At the r2SCAN level, an O atom (bonded to 4 In; 3.27 Å from the defect) at an O vacancy (charge +2; the missing O was bonded to 2 In, 1 Ga and 1 Zn; nearest metals Zn at 2.5 Å, In at 2.8 Å, Ga at 2.8 Å, In at 3.3 Å and In at 3.5 Å) in non-crystalline In–Ga–Zn oxide with [In]:[Ga]:[Zn] = 3:2:1 (remark: such values missed their lab check; a learned potential made the glass; includes a lasting rearrangement of the glass) shows a ¹⁷O quadrupole coupling constant (C_Q) of 2.18 MHz and a η (EFG) of 0.74.
According to HSE06 on r²SCAN geometries, an O atom (bonded to 1 In and 2 Ga; 2.62 Å from the defect) at an O vacancy holding one H (charge -1; as H on metal; the missing O was bonded to 1 In, 1 Ga and 1 Zn; nearest metals Ga at 1.8 Å, Zn at 2.1 Å, In at 2.3 Å, Zn at 2.9 Å and Zn at 3.2 Å) in low-density a-InGaZnO₄ (ρ = 5.24 g/cm³) (remark: such values missed their lab check; a learned potential made the glass; it may ionize in a larger cell; metals trap two of the electrons, and in HSE06 such forms are almost never as stable as charge +1) has a ¹⁷O quadrupole coupling constant (C_Q) of 6.06 MHz.
At the HSE06 on r²SCAN geometries level, an O atom (bonded to 3 Ga and 1 Zn; to 2 Ga and 1 Zn without the defect; 3.76 Å from the defect) at interstitial H (charge -1; as a hydroxyl; nearest metals Ga at 2.4 Å, Zn at 2.6 Å, In at 3.0 Å, Ga at 3.1 Å and Zn at 3.3 Å) in non-crystalline In–Ga–Zn oxide with [In]:[Ga]:[Zn] = 1:3:2 (remark: such values missed their lab check; a learned potential made the glass; metals trap two of the electrons, and in HSE06 such forms are almost never as stable as charge +1; includes a lasting rearrangement of the glass) shows a ¹⁷O quadrupole coupling constant (C_Q) of 3.17 MHz.
At the LAK on r²SCAN geometries level, an O atom (bonded to 1 In and 3 Zn; 3.56 Å from the defect) at interstitial H (charge -1; as a hydroxyl; nearest metals Zn at 2.3 Å, In at 2.6 Å, In at 2.7 Å, In at 3.0 Å and In at 3.0 Å) in non-crystalline In–Ga–Zn oxide with [In]:[Ga]:[Zn] = 2:1:1 (remark: such values missed their lab check; a learned potential made the glass; it may ionize in a larger cell; metals trap two of the electrons, and in HSE06 such forms are almost never as stable as charge +1) shows a ¹⁷O quadrupole coupling constant (C_Q) of 3.18 MHz.
At the LAK on r²SCAN geometries level, an O atom (bonded to 3 In; 2.63 Å from the defect) at an O vacancy (charge +2; the missing O was bonded to 4 In; nearest metals In at 2.2 Å, In at 2.3 Å, In at 2.3 Å, In at 2.7 Å and In at 3.6 Å) in amorphous In2O3 (remark: such values missed their lab check; a learned potential made the glass; includes a lasting rearrangement of the glass) shows a ¹⁷O quadrupole coupling constant (C_Q) of 4.60 MHz.
At the HSE06 on r²SCAN geometries level, an O atom (bonded to 2 In and 2 Zn; 3.00 Å from the defect) at interstitial H (charge -1; as H on metal; nearest metals In at 1.7 Å, Zn at 2.4 Å, Zn at 2.4 Å, Zn at 2.5 Å and In at 2.8 Å) in amorphous In-Ga-Zn oxide (In:Ga:Zn = 3:1:2) (remark: such values missed their lab check; a learned potential made the glass; usually not the lowest form at this charge) shows a ¹⁷O quadrupole coupling constant (C_Q) of -2.11 MHz.
At the r²SCAN with semicore states level, an O atom (bonded to 3 In and 1 Zn at 2.10 to 2.33 Å) in amorphous In-Ga-Zn oxide (In:Ga:Zn = 5:1:3) (defect-free, quenched sample 4) (remark: such values missed their lab check; a learned potential made the glass) shows a ¹⁷O quadrupole coupling constant (C_Q) of -2.01 MHz.
According to HSE06 on r²SCAN geometries, an O atom (bonded to 1 Ga and 2 Zn at 1.80 to 1.97 Å) in non-crystalline In–Ga–Zn oxide with [In]:[Ga]:[Zn] = 1:1:2 (quenched structure 1, no defects) (remark: such values missed their lab check; a learned potential made the glass) has a ¹⁷O quadrupole coupling constant (C_Q) of 3.41 MHz.
According to LAK on r²SCAN geometries, an O atom (bonded to 2 In and 1 Ga; 2.74 Å from the defect) at an O vacancy holding one H (charge +1; as H on metal; the missing O was bonded to 3 In and 1 Ga; nearest metals Ga at 2.0 Å, In at 2.3 Å, In at 2.4 Å, In at 2.5 Å and In at 2.9 Å) in non-crystalline In–Ga–Zn oxide with [In]:[Ga]:[Zn] = 3:1:1 (remark: such values missed their lab check; a learned potential made the glass) has a ¹⁷O quadrupole coupling constant (C_Q) of 3.54 MHz.
At the r2SCAN level, an O atom (bonded to 3 In; 3.09 Å from the defect) at interstitial H (charge -1; as a hydroxyl; nearest metals In at 2.5 Å, In at 2.6 Å, In at 2.8 Å, In at 2.8 Å and Zn at 3.4 Å) in non-crystalline In–Ga–Zn oxide with [In]:[Ga]:[Zn] = 10:1:1 (remark: such values missed their lab check; a learned potential made the glass; it may ionize in a larger cell; metals trap two of the electrons, and in HSE06 such forms are almost never as stable as charge +1) shows a ¹⁷O quadrupole coupling constant (C_Q) of 6.08 MHz and a η (EFG) of 0.54.
According to HSE06 on r²SCAN geometries, an O atom (bonded to 3 Ga; to 1 In and 2 Ga without the defect; 2.67 Å from the defect) at an O vacancy holding one H (charge -1; as H on metal; the missing O was bonded to 3 Ga; nearest metals Ga at 1.8 Å, Ga at 1.9 Å, Ga at 2.2 Å, Ga at 3.3 Å and Ga at 3.9 Å) in amorphous indium gallium oxide with an atomic In:Ga ratio of 1:5 (remark: such values missed their lab check; a learned potential made the glass; metals trap two of the electrons, and in HSE06 such forms are almost never as stable as charge +1) has a ¹⁷O quadrupole coupling constant (C_Q) of 5.60 MHz.
According to r2SCAN, an O atom (bonded to 2 In and 2 Zn; to 2 In and 1 Zn without the defect; 2.93 Å from the defect) at interstitial H (charge -1; as H on metal; nearest metals Zn at 1.7 Å, In at 1.9 Å, Zn at 2.6 Å, Zn at 2.8 Å and Zn at 3.2 Å) in amorphous indium zinc oxide with an atomic In:Zn ratio of 1:3 (remark: such values missed their lab check; a learned potential made the glass; usually not the lowest form at this charge) has a ¹⁷O quadrupole coupling constant (C_Q) of 4.20 MHz and a η (EFG) of 0.53.
According to r2SCAN, an O atom (bonded to 2 In and 2 Zn at 1.91 to 2.22 Å) in non-crystalline In–Ga–Zn oxide with [In]:[Ga]:[Zn] = 2:1:2 (quenched structure 3, no defects) (remark: such values missed their lab check; a learned potential made the glass) has a ¹⁷O quadrupole coupling constant (C_Q) of 2.37 MHz and a η (EFG) of 0.52.
At the LAK on r²SCAN geometries level, an O atom (bonded to 2 In and 1 Ga; 2.74 Å from the defect) at interstitial H (charge -1; as a hydroxyl; nearest metals Zn at 2.5 Å, In at 2.6 Å, In at 2.6 Å, Zn at 2.9 Å and Ga at 3.0 Å) in non-crystalline In–Ga–Zn oxide with [In]:[Ga]:[Zn] = 2:2:1 (remark: such values missed their lab check; a learned potential made the glass; metals trap two of the electrons, and in HSE06 such forms are almost never as stable as charge +1; includes a lasting rearrangement of the glass) shows a ¹⁷O quadrupole coupling constant (C_Q) of 4.68 MHz.
At the r2SCAN level, an O atom (bonded to 2 In and 1 Ga at 1.87 to 2.23 Å) in non-crystalline In–Ga–Zn oxide with [In]:[Ga]:[Zn] = 5:1:6 (quenched structure 4, no defects) (remark: such values missed their lab check; a learned potential made the glass) shows a ¹⁷O quadrupole coupling constant (C_Q) of 5.07 MHz and a η (EFG) of 0.50.
At the r2SCAN level, an O atom (bonded to 1 In and 2 Zn at 1.89 to 2.10 Å) in non-crystalline In–Ga–Zn oxide with [In]:[Ga]:[Zn] = 1:3:6 (quenched structure 3, no defects) (remark: such values missed their lab check; a learned potential made the glass) shows a ¹⁷O quadrupole coupling constant (C_Q) of 2.45 MHz and a η (EFG) of 0.56.
At the LAK on r²SCAN geometries level, an O atom (bonded to 3 In and 1 Ga; 3.22 Å from the defect) at interstitial H (charge -1; as a hydroxyl; nearest metals In at 2.3 Å, Zn at 2.4 Å, In at 2.5 Å, Zn at 2.5 Å and In at 2.7 Å) in amorphous In-Ga-Zn oxide (In:Ga:Zn = 4:1:1) (remark: such values missed their lab check; a learned potential made the glass; it may ionize in a larger cell; metals trap two of the electrons, and in HSE06 such forms are almost never as stable as charge +1) shows a ¹⁷O quadrupole coupling constant (C_Q) of 2.91 MHz.
According to r²SCAN with semicore states, an O atom (bonded to 1 In and 3 Zn at 1.91 to 2.17 Å) in non-crystalline In–Ga–Zn oxide with [In]:[Ga]:[Zn] = 1:1:4 (quenched structure 2, no defects) (remark: such values missed their lab check; a learned potential made the glass) has a ¹⁷O quadrupole coupling constant (C_Q) of -1.33 MHz.
At the r2SCAN level, an O atom (bonded to 1 In, 1 Ga and 1 Zn; 2.81 Å from the defect) at an O vacancy holding one H (charge -1; as H on metal; the missing O was bonded to 1 In, 2 Ga and 1 Zn; nearest metals Zn at 1.8 Å, In at 2.2 Å, Ga at 2.4 Å, Ga at 3.1 Å and Zn at 3.4 Å) in amorphous In-Ga-Zn oxide (In:Ga:Zn = 1:2:1) (remark: such values missed their lab check; a learned potential made the glass; it may ionize in a larger cell; metals trap two of the electrons, and in HSE06 such forms are almost never as stable as charge +1) shows a ¹⁷O quadrupole coupling constant (C_Q) of 5.17 MHz and a η (EFG) of 0.40.
At the r²SCAN with semicore states level, an O atom (bonded to 2 In and 1 Ga at 1.83 to 2.22 Å) in amorphous In-Ga oxide (In:Ga = 2:1) (defect-free, quenched sample 1) (remark: such values missed their lab check; a learned potential made the glass) shows a ¹⁷O quadrupole coupling constant (C_Q) of 4.71 MHz.